## A15 Mo3Si in Pm-3n
SevenNet-l3i5 (machine-learned potential) results
shear modulus (Hill average): 75.39 GPa
Young's modulus (Hill average): 206.6 GPa
elastic constant C11: 385.2 GPa
elastic constant C12: 205.3 GPa
elastic constant C44: 66.98 GPa
Poisson's ratio (Hill average): 0.370
measured: Young's modulus = 295 GPa (A15), C11 = 505 GPa (single crystal, nanoindentation), C44 = 130 GPa (single crystal, nanoindentation)

## galena (PbS) in Fm-3m
optB88-vdW results
shear modulus (Hill average): 30.35 GPa
Young's modulus (Hill average): 76.21 GPa
elastic constant C11: 123.5 GPa
elastic constant C12: 16.21 GPa
elastic constant C44: 20.32 GPa
measured: shear modulus = 32.6 GPa (galena, isotropic mean value for mineral), Young's modulus = 70.2 GPa (300 K, ultrasonic pulse-echo), C11 = 124 GPa (galena, 298 K), C12 = 29.8 GPa (galena, single crystal, 298 K), C44 = 24.8 GPa (300 K)

## CsNa3Se6 (cesium sodium selenide) in Cm
PET-MAD-S 1.6 (machine-learned potential) results
shear modulus (Hill average): 10.22 GPa
Young's modulus (Hill average): 25.97 GPa
Poisson's ratio (Hill average): 0.270
longitudinal speed of sound in a polycrystal: 2.888 km/s
transverse speed of sound in a polycrystal: 1.621 km/s
elastic Debye temperature: 175.1 K

## HfWO5 in Pmm2
PET-OMat-S (machine-learned potential) results
shear modulus (Hill average): 43.26 GPa
Young's modulus (Hill average): 119.7 GPa
Poisson's ratio (Hill average): 0.384
longitudinal speed of sound in a polycrystal: 5.622 km/s
transverse speed of sound in a polycrystal: 2.444 km/s
elastic Debye temperature: 337.1 K

## BaI2 in Fm-3m
PBE results
shear modulus (Hill average): 6.70 GPa
Young's modulus (Hill average): 17.99 GPa
elastic constant C11: 36.49 GPa
elastic constant C12: 10.46 GPa
elastic constant C44: 4.15 GPa

## NiLiF3 (nickel lithium fluoride) in Pm-3m
PBEsol results
remark: doubtful
shear modulus (Hill average): 25.78 GPa
Young's modulus (Hill average): 71.08 GPa
elastic constant C11: 171.4 GPa
elastic constant C12: 60.94 GPa
elastic constant C44: 14.60 GPa
Poisson's ratio (Hill average): 0.379

## Sn4GeS5Se5 in P3m1
PET-OMat-S+D3(BJ) (machine-learned potential) results
shear modulus (Hill average): 17.58 GPa
Young's modulus (Hill average): 45.22 GPa
elastic constant C11: 112.5 GPa
elastic constant C12: 39.31 GPa
elastic constant C13: 14.72 GPa
elastic constant C33: 29.96 GPa

## HGaO2 in Pmn21, on the lattice of HAlO2
PET-OMAD-S (machine-learned potential) results
remark: doubtful
shear modulus (Hill average): 130.7 GPa
Young's modulus (Hill average): 342.6 GPa
Poisson's ratio (Hill average): 0.310
longitudinal speed of sound in a polycrystal: 8.841 km/s
transverse speed of sound in a polycrystal: 4.636 km/s
elastic Debye temperature: 806.5 K

## Mn2FeCo intermetallic in Pmmm
MEAM (force field) results
remark: doubtful: it relaxed to a cell whose proportions differ from the given one's by over 8%
shear modulus (Hill average): 46.07 GPa
Young's modulus (Hill average): 126.9 GPa

## Si2CGe in P-4m2
MACE-MPA-0 (machine-learned potential) results
remark: doubtful: it relaxed to a cell whose proportions differ from the given one's by over 8%
shear modulus (Hill average): 44.14 GPa
Young's modulus (Hill average): 116.9 GPa
elastic constant C11: 157.0 GPa
elastic constant C12: 69.89 GPa
elastic constant C13: 93.30 GPa
elastic constant C33: 182.9 GPa

## Cd2ZnSe3 in P3m1
Stillinger-Weber (force field) results
shear modulus (Hill average): 30.12 GPa
Young's modulus (Hill average): 77.00 GPa
elastic constant C11: 107.9 GPa
elastic constant C12: 39.78 GPa
elastic constant C13: 32.84 GPa
elastic constant C33: 96.38 GPa

## Ta4V3C7 (tantalum vanadium carbide) in R-3m
PET-MAD-S 1.6 (machine-learned potential) results
shear modulus (Hill average): 157.3 GPa
Young's modulus (Hill average): 387.7 GPa
elastic constant C11: 446.7 GPa
elastic constant C12: 123.6 GPa
elastic constant C13: 164.6 GPa
elastic constant C33: 372.7 GPa

## SnWO5 (tin tungsten oxide) in Cm
PBEsol results
shear modulus (Hill average): 62.82 GPa
Young's modulus (Hill average): 162.6 GPa
Poisson's ratio (Hill average): 0.294
longitudinal speed of sound in a polycrystal: 5.498 km/s
transverse speed of sound in a polycrystal: 2.970 km/s

## CuNi3Al4 intermetallic in P4/mmm
SevenNet-0 (machine-learned potential) results
shear modulus (Hill average): 32.91 GPa
Young's modulus (Hill average): 91.59 GPa
elastic constant C11: 174.2 GPa
elastic constant C12: 131.2 GPa
elastic constant C13: 124.1 GPa
elastic constant C33: 161.4 GPa

## HfZr3S8 (hafnium zirconium sulfide) in I-42m
SevenNet-0 (machine-learned potential) results
shear modulus (Hill average): 18.53 GPa
Young's modulus (Hill average): 52.76 GPa
elastic constant C11: 199.2 GPa
elastic constant C12: 88.64 GPa
elastic constant C13: 79.63 GPa
elastic constant C33: 154.6 GPa

## ZrGeSi2O8 in C2
SevenNet-0 (machine-learned potential) results
shear modulus (Hill average): 19.36 GPa
Young's modulus (Hill average): 32.34 GPa
Poisson's ratio (Hill average): -0.165
longitudinal speed of sound in a polycrystal: 3.614 km/s
transverse speed of sound in a polycrystal: 2.730 km/s
elastic Debye temperature: 329.4 K

## Cd4S3Te in R-3m
PET-OMAD-S (machine-learned potential) results
shear modulus (Hill average): 29.40 GPa
Young's modulus (Hill average): 77.52 GPa
elastic constant C11: 105.7 GPa
elastic constant C12: 50.41 GPa
elastic constant C13: 55.14 GPa
elastic constant C33: 108.3 GPa

## willemite-II Si3N4
PBE results
shear modulus (Hill average): 149.4 GPa
Young's modulus (Hill average): 374.2 GPa
energy relative to the P63/m structure: 99.50 meV/atom
Poisson's ratio (Hill average): 0.253
Vickers hardness (empirical estimate): 22.56 GPa
measured: Si3N4 (P63/m): Young's modulus = 310 GPa (ceramic, hot-pressed, Si3N4 > 95%), Poisson's ratio = 0.27 (ceramic, hot-pressed, density 3.31 g/cm3); Si3N4 (phase not stated): Knoop hardness = 1700 kgf/mm², or 16.67 GPa (HK 50); Si3N4 (β, P63/m): shear modulus = 125 GPa (ceramic, isotropic polycrystal)

## IrAgRuAl9 intermetallic in P4mm
MACE-MPA-0 (machine-learned potential) results
shear modulus (Hill average): 26.06 GPa
Young's modulus (Hill average): 73.20 GPa
elastic constant C11: 175.8 GPa
elastic constant C12: 101.7 GPa
elastic constant C13: 104.5 GPa
elastic constant C33: 176.1 GPa

## Pb4SnSe5 (lead tin selenide) in I4/mmm
PET-MAD-S 1.6 (machine-learned potential) results
shear modulus (Hill average): 22.76 GPa
Young's modulus (Hill average): 58.93 GPa
elastic constant C11: 77.20 GPa
elastic constant C12: 50.99 GPa
elastic constant C13: 15.21 GPa
elastic constant C33: 112.6 GPa

## In4GaN3As2 in R3m
PET-MAD-S 1.6 (machine-learned potential) results
shear modulus (Hill average): 28.36 GPa
Young's modulus (Hill average): 76.95 GPa
elastic constant C11: 118.3 GPa
elastic constant C12: 67.30 GPa
elastic constant C13: 65.84 GPa
elastic constant C33: 185.6 GPa

## Pb4Te3Se in R3m
PET-OMat-S (machine-learned potential) results
shear modulus (Hill average): 14.28 GPa
Young's modulus (Hill average): 37.00 GPa
elastic constant C11: 52.74 GPa
elastic constant C12: 18.32 GPa
elastic constant C13: 24.29 GPa
elastic constant C33: 35.34 GPa

## W3MoGeSi7 in Cm
SevenNet-l3i5 (machine-learned potential) results
shear modulus (Hill average): 94.82 GPa
Young's modulus (Hill average): 247.7 GPa
Poisson's ratio (Hill average): 0.306
longitudinal speed of sound in a polycrystal: 6.102 km/s
transverse speed of sound in a polycrystal: 3.227 km/s
elastic Debye temperature: 446.3 K

## TaVO4 (tantalum vanadium oxide) in P-421m
MACE-MPA-0 (machine-learned potential) results
shear modulus (Hill average): 90.14 GPa
Young's modulus (Hill average): 234.9 GPa
elastic constant C11: 256.8 GPa
elastic constant C12: 172.7 GPa
elastic constant C13: 140.5 GPa
elastic constant C33: 379.0 GPa

## 2H-CuInO2 in P63/mmc
MACE-MPA-0 (machine-learned potential) results
shear modulus (Hill average): 32.05 GPa
Young's modulus (Hill average): 87.56 GPa
elastic constant C11: 146.4 GPa
elastic constant C12: 64.35 GPa
elastic constant C13: 83.58 GPa
elastic constant C33: 278.1 GPa

## wurtzite MgS in P63mc, started as wurtzite
PBEsol results
shear modulus (Hill average): 17.80 GPa
Young's modulus (Hill average): 48.46 GPa
energy relative to the rocksalt structure: 69.34 meV/atom
Poisson's ratio (Hill average): 0.361
longitudinal speed of sound in a polycrystal: 6.279 km/s

## Ag in Fm-3m
GFN1-xTB (tight binding) results
shear modulus (Hill average): 22.05 GPa
Young's modulus (Hill average): 62.09 GPa
elastic constant C11: 131.3 GPa
elastic constant C12: 103.7 GPa
elastic constant C44: 30.15 GPa
Poisson's ratio (Hill average): 0.408
measured: shear modulus = 27 GPa (approximate), Young's modulus = 82.7 GPa (293 K, isotropic aggregate), C11 = 122 GPa (cubic, single crystal, 298 K, adiabatic), C12 = 89.7 GPa (single crystal, 293 K, isothermal), C44 = 46.1 GPa (fcc, 298 K), Poisson's ratio = 0.37 (fcc, annealed)

## Ru2MnPt3Ni2 intermetallic in Cmmm
PET-OMat-S (machine-learned potential) results
shear modulus (Hill average): 95.17 GPa
Young's modulus (Hill average): 238.8 GPa
Poisson's ratio (Hill average): 0.255
longitudinal speed of sound in a polycrystal: 4.448 km/s
transverse speed of sound in a polycrystal: 2.552 km/s
elastic Debye temperature: 353.3 K

## Ti2Mo2C3 (titanium molybdenum carbide) in R3m
PET-OMat-S (machine-learned potential) results
shear modulus (Hill average): 91.51 GPa
Young's modulus (Hill average): 240.4 GPa
elastic constant C11: 415.5 GPa
elastic constant C12: 142.2 GPa
elastic constant C13: 125.6 GPa
elastic constant C33: 330.4 GPa

## Ba2TiO4 (barium titanium oxide) in I4/mmm
PBEsol results
shear modulus (Hill average): 59.53 GPa
Young's modulus (Hill average): 152.6 GPa
elastic constant C11: 216.3 GPa
elastic constant C12: 78.07 GPa
elastic constant C13: 69.34 GPa

## tetragonal PdO in P42/mmc
PET-OMat-S (machine-learned potential) results
shear modulus (Hill average): 39.86 GPa
Young's modulus (Hill average): 110.3 GPa
elastic constant C11: 212.9 GPa
elastic constant C12: 90.61 GPa
elastic constant C13: 140.3 GPa
elastic constant C33: 309.9 GPa

## Fe3Co7 intermetallic in Amm2
SevenNet-0 (machine-learned potential) results
shear modulus (Hill average): 54.03 GPa
Young's modulus (Hill average): 142.3 GPa